Calculated properties

Compound & Space group & Case & Method & Remark & Result \\
\hline
Al$_3$Ru$_2$ & I4/mmm & vacancy-mediated Cu diffusion, substituting for Ru, as a complex with a vacant Ru site & RPBE on r2SCAN geometries & the same calculation in r2SCAN missed its lab check; an upper bound & activation energy of diffusion at a fixed vacancy concentration 2.75 eV \\
Ir(111) surface with a 1/4 ML (2×2) oxygen overlayer in fcc hollow sites & - & C atom (bonded to 2 H and 2 C) of intact adsorbed EtCOOH, adsorbed at an areal density of 0.98/nm² & RPBE ΔSCF on r2SCAN+rVV10 geometries & its lab check passed, but had no case like this; at best metastable, as a reacted form is lower; the hole is probably overscreened in this small cell & C 1s binding energy (referenced to the Fermi level, calibrated to one measured line) 285.46 eV \\
diamond-cubic Ge & Fd$\bar{3}$m & Al substitutional adjacent to Li in an interstitial position, at the measured lattice, charge 0, atom: Li with 1 Al at 2.55 Å and 9 Ge at 2.55 to 2.87 Å, part of the defect & r2SCAN ΔSCF & such values missed their lab check, which had only other elements; one k-point can split like atoms by about 0.3 eV & Li 1s XPS chemical shift vs. interstitial Li (q = +1) -0.39 eV; initial-state contribution to the Li 1s core-level shift relative to interstitial Li in charge state +1 -0.36 eV; final-state component of the Li 1s CLS (vs. Li_i with q = +1) -0.03 eV \\
gas-phase dissociative electron attachment e⁻ + ScCp2(SH) → ScCp2⁻ + SH & - & - & ωB97M-V//ωB97X-D3(BJ) & not checked against measurements; a ground state's spin is unsure & 0 K thermochemical threshold energy 3.94 eV \\
HfZrO4 & Pc & W on Hf's site next to interstitial H, net spin 2 μB at charge +1 and 1 μB at charge 0, in a metastable form at charge 0 & HSE06 & such barriers missed their lab check, and real ones can be far lower & classical thermal barrier for electron capture from the 1D configuration-coordinate model, starting charge state +1 0.00 eV; Marcus barrier for electron capture in charge state +1 0.02 eV \\
reaction Al(N(CH$_3$)$_2$)2(EtCp)* → Al(N(CH$_3$)$_2$)(EtCp)* + N(CH$_3$)$_2$* on Al/Ru-terminated RuAl(110) & - & - & harmonic transition-state theory on RPBE//rev-vdW-DF2 & an adsorbate's ring lies on the surface, and has nearly left its metal & decadic logarithm of the forward rate coefficient in s⁻¹ at 200 °C 1.2; decadic logarithm of the forward rate coefficient in s⁻¹ at 300 °C 3.4; decadic logarithm of the forward rate coefficient in s⁻¹ at 400 °C 5.0; log10 k$_b$ (s⁻¹ per site, unit coverages) at 300 °C 6.2 \\
α-Al$_2$O$_3$(0001) hydroxylated to 15.3 bridging OH/nm² & - & reaction O-H* + As(NMe2)3 → O-As(NMe2)2* + HNMe2 (first ligand exchange), 1.37 nm² supercell & rev-vdW-DF2//r2SCAN+rVV10 & not checked against measurements & energy of adsorption of the unreacted species (exothermic taken as negative) -0.65 eV; reaction energy with reactants and products at infinite separation -0.37 eV; ΔE$_{rxn}$ (separated reactants → separated products, best site found) -0.52 eV; reaction energy from isolated reactants to adsorbed products (before desorption) 0.37 eV \\
amorphous In-Ga-Zn oxide (In:Ga:Zn = 1:1:4) & - & Zn atom (bonded to 4 O; 3.89 Å from the defect) (the higher in coupling of 2 such) at an O vacancy with one H 4.2 Å away (charge -1; as H on metal; the missing O was bonded to 1 In and 3 Zn; the metals nearest to the vacant site are Ga at 1.5 Å, In at 1.8 Å, Zn at 2.5 Å, Zn at 2.6 Å and Zn at 3.3 Å) & HSE06 on r2SCAN geometries & such values missed their lab check; a learned potential made the glass; metals trap two of the electrons, and in HSE06 such forms are almost never as stable as charge +1 & ⁶⁷Zn quadrupole coupling constant (C_Q) -22.2 MHz \\
Ti-O bond breaking by H2O in the water-solvated Ti(OH)F$_2$-OTi(OH)$_3$ cluster model of TiO$_2$ & - & model with 3 extra explicit waters, bond hydrolysis in pure water & ωB97M-V/SMD//B3LYP-D4 & this method missed its lab check; includes the metal's uptake of water; the metal may hold too few waters; forms with a further bridge, which can be much lower, were left out & electronic energy ΔE of the prereaction complex referenced to the free reactants -92.4 kJ/mol; transition-state electronic energy for Ti–O bond cleavage relative to separated reactants -53.2 kJ/mol; ΔE$_{elec}$ of the product complex vs. separated reactants -65.0 kJ/mol \\
[Zr(C$_2$O$_4$)$_2$(OH)(H$_2$O)$_3$]- in aqueous media & - & dodecahedral, singlet, ligand bound by 4 carboxyl O; ligand, in any protonation state: oxalate & ωB97M-V/SMD//B3LYP-D4 with no outer waters & - & lowest Zr–O(carboxyl) Wiberg bond index 0.42; largest Wiberg index of the Zr–O bonds to carboxyl donor atoms 0.48; Zr–hydroxido Wiberg BO 0.85; lowest Wiberg index between zirconium and an aqua ligand 0.27; maximum Zr–OH₂ Wiberg bond index 0.32 \\
W & Im$\bar{3}$m & ordered Ni-for-W substitution (1 per 16 W sites), charge-neutral W$_{15}$Ni cell with Pm-3m symmetry, uniaxial tensile loading along [100], all other stress components relaxed to zero & r²SCAN & - & transverse strain along [010] at 1% tensile strain -0.3 %; transverse strain along [010] at 2.5% tensile strain -0.7 %; transverse strain along [010] at 5% tensile strain -1.5 %; transverse strain along [010] at 7.5% tensile strain -2.2 %; transverse strain along [010] at 10% tensile strain -3.0 %; transverse strain along [010] at 12.5% tensile strain -3.9 % \\
bixbyite O$_3$Y$_2$ & - & Hf substitutional on Y adjacent to the O self-interstitial, energetically preferred configuration in each charge state & DD-r2SCAN & not checked against measurements & transition level ε(−1/−2) measured from the VBM 6.35 eV; pressure coefficient of ε(-1/-2) − E$_V$ 24 meV/GPa; pressure coefficient of E$_C$ − ε(-1/-2) 6 meV/GPa \\
cuprite Cu$_2$O & - & Cl substitutional on O adjacent to H in an interstitial position, charge -2, C1 symmetry, local vibrational mode: the 2nd highest of 3, mainly a stretch of Cu-H & r²SCAN & the structure may be metastable in r2SCAN & kinetic energy distribution (KED) fraction for the H atom in the defect 0.98; angle between ⟨111⟩ and the displacement of the defect H atom 1 ° \\
amorphous oxide with a metal composition of In:Ga:Zn = 2:1:2 & - & 28 In atoms, quenched, defect-free, sample ID 5 & r²SCAN & not checked against measurements; a learned potential made the glass & mean initial-state ΔE$_B$(In 1s) for the 17 sites with In–O coordination number 5 (zero at the mean of all In sites) 0.10 eV; mean initial-state ΔE$_B$(In 1s) for the 9 sites with In–O coordination number 6 (zero at the mean of all In sites) -0.23 eV \\
amorphous In-Ga-Zn oxide (In:Ga:Zn = 1:2:1) & - & defect-free & r2SCAN with semicore states & such values missed their lab check; a learned potential made the glass & highest average absolute ⁶⁷Zn quadrupole coupling constant C_Q of 8 quenched models 27.6 MHz; 1σ configurational spread of the mean ⁶⁷Zn quadrupole coupling magnitude C_Q among 8 quenched configurations 2.8 MHz; gallium-71 mean absolute C_Q (average of 8 quenched samples) 17.8 MHz; mean size of the quadrupole coupling C_Q of ⁷¹Ga, lowest of 8 quenched samples 15.6 MHz; mean size of the quadrupole coupling C_Q of ⁷¹Ga, highest of 8 quenched samples 19.2 MHz; 1σ inter-sample scatter of the mean ⁷¹Ga NQCC magnitude, C_Q, over 8 quenched models 1.3 MHz \\
indium gallium oxide (amorphous, 1 In per 2 Ga) & - & O atom (neighbours Ga at 1.82 Å (which has 4 O), Ga at 2.07 Å (6 O), In at 2.12 Å (6 O)), quenched sample no. 2, free of defects, convolved with a 1 eV broadening function, energies calibrated on the observed peak of ZnO & LAK with a full core hole on r2SCAN geometries & such values missed their lab check; a learned potential made the glass & O K-edge onset energy (σ = 0.25 Mb) 531.89 eV; O K-edge XAS intensity-weighted average energy (IWAE, 528–548 eV) 538.47 eV; position of the 1st of 3 absorption peaks at the O K edge 533.4 eV; O K-edge absorption peak energy (2nd of 3 peaks) 535.6 eV; position of the 3rd of 3 oxygen K-edge X-ray absorption peaks 540.1 eV \\
reaction Ru(acac)3* + O* → Ru(acac)2* + CH3C(O)2CHC(CH3)O* on Ru(10-15) precovered with 5.9 O per nm² & - & 1.69 nm² cell, acac: acetylacetonate & optB88-vdW//rev-vdW-DF2 & the same calculation in rev-vdW-DF2 missed its lab check on clean surfaces' barriers; the layer rearranges into a higher form than its reference, and a lower one may exist; the search may have missed a lower arrangement of the layer; the barrier may be too low, as DFT didn't follow the whole path; DFT didn't follow the whole path & activation barrier with respect to the separately adsorbed reactants 1.90 eV \\
polar Pca2₁ Hf$_{0.5}$Zr$_{0.5}$O$_2$ with cation-site fractions of 3.12% Ge and 3.12% Ti & - & unstressed, disorder represented by a single Hf$_{15}$Zr$_{15}$GeTiO$_{64}$ quasirandom cell & r2SCAN+rVV10 & - & CN_eff(Ti) 5.7; mean bond length around Ti 2.003 Å \\
HfO2 & Pca21 & W on Hf's site, charge +1, spin 1/2, about C1 symmetry & HSE06 & the electron may be partly the host's own & net spin magnetization summed over all Hf sites 0.03 electrons; net spin magnetization summed over all O sites 0.21 electrons; net spin magnetization summed over all W sites 0.76 electrons \\
the reaction Mo(CO)6* → Mo(CO)5* + CO* on Si-terminated tetragonal MoSi2(112) precovered with 19.4 Mo per nm² & - & 1.65 nm² cell & r2SCAN+rVV10//rev-vdW-DF2 & the same calculation in rev-vdW-DF2 missed its lab check on clean surfaces' barriers; only an estimate, as no saddle converged; the clean surface's value is doubtful; the top lies below the separated reactants or products & difference in gas-referenced transition-state energy between the covered and clean surfaces (covered − clean) -6.16 eV \\
amorphous InGaZnO$_4$ (a-InGaZnO$_4$) & - & O atom (bonded to 2 In, 1 Ga and 1 Zn; 2.79 Å from the defect) at an O vacancy (charge +2; the missing O was bonded to 1 In and 2 Zn; nearest metals Zn at 2.0 Å, In at 2.2 Å, Zn at 2.4 Å, Ga at 2.7 Å and Ga at 2.7 Å) & r²SCAN & not checked against measurements; a learned potential made the glass; without the cell's charged background, about 0.2 eV higher per unit of positive charge; with the core hole its sign may differ & initial-state contribution to the O 1s binding energy shift from the average over O atoms in the defect-free film 0.42 eV; initial-state oxygen 1s core-electron binding energy minus that of the same atom without the defect 0.02 eV \\
nitrogen ad-atom on a free-standing WSi$_2$N$_4$ sheet one layer thick & - & - & rev-vdW-DF2 & not checked against measurements & neutral defect formation energy referenced to N$_2$ gas 4.69 eV \\
a single Co adatom on one layer of pseudomorphic Zn on Cu(100) & - & - & r2SCAN+rVV10 & not checked against measurements; the search for paths was incomplete; the adatom is metastable, as it's lower once it enters or rearranges the surface; a lower route may have been missed; the adatom is partly embedded, or the surface buckles under it; the added element's arrangement is assumed & activation barrier for atomic exchange between the adatom and the surface layer 0.576 eV \\
OH-terminated α-cristobalite SiO$_2$(101) with 4.9 single Si-OH groups per nm² & - & band of the antisymmetric Si-O stretch of O bonded to two Si (one mode per cell) at the reacting site before the step O-SiMe3* + BCl3 → O-BCl2* + SiMe3Cl (earlier: SiMe3(NMe2) binds at O-H and loses NMe2 as HNMe2), cell area 1.6 nm² & GGA-PBEsol & not checked against measurements & out-of-plane IR intensity per cell 380 km/mol \\